According to optB88-vdW, trigonal In3Cu3SeS5 (No. 157) (remark: doubtful: it includes the strain energy of another functional's geometry) has a formation energy from the elements of -0.53 eV/atom.
According to WC, tetragonal NiCoYB2 (No. 119) has an average DOS within approximately ±0.2 eV of the Fermi level of 0.477 states/eV per atom.